DFT results

We ran r2SCAN+rVV10 on orthorhombic RbAg₂I₃ [Pnma] and found that its G-modulus is 6 GPa and its Young's modulus of elasticity is 16 GPa. When rhombohedral CaFeTiSb₂(PO₄)₆ [R3] is calculated with r2SCAN+U, the bulk modulus B_0 is 68 GPa. When NaScSiO4 [Pnma] is calculated with hybrid DFT (HSE06), the average volume per atom is 11.7 A^3/atom. When Cu4Si5O12 [I-4] is calculated with the study of doping limits (r2SCAN, against HSE06's band edges), the p-type Fermi-level pinning energy above the valence-band maximum is -0.84 eV. When orthorhombic Rb₃NbTeS₃ [Pmc2₁] is calculated with hybrid DFT (HSE06), the computed smallest direct gap is 2.03 eV. We ran DFT (r2SCAN) on tetragonal Y₈Bi₇Te₉ [P-4m2] and found that its mass density is 7.69 g cm⁻³, its formation energy ΔE_cp relative to the most competing phases is 45 meV per atom, its cohesion energy is 4.09 eV per atom and its density of states at the Fermi energy is 0.16 per eV per atom. When the (10-10) surface of Mg2PtIn [P63/mmc] is calculated with DFT (r2SCAN), the work function φ is 3.83 eV. When triclinic Ba₂₄In₁₆P₃₁Cl [P1] is calculated with DFT (r2SCAN), the bulk modulus B_0 is 42 GPa.